DFT results

1. Ca2NH (space group Fd-3m): HSE06 with spin-orbit coupling, on the junction's k-mesh calculated band gap of the junction's crystal, with spin-orbit coupling 2.44 eV
2. BiV5O10 (space group P1, #1): r2SCAN+U with the gap of HSE06, with independent particles film's extinction coefficient k at 193 nm 1.32, film's refractive index n at 193 nm 2.21